{"formula": "Ra4OF6(100) slab", "sg": "P42/nmc", "xc": "r2SCAN", "γ_surf [J m⁻²]": 0.43}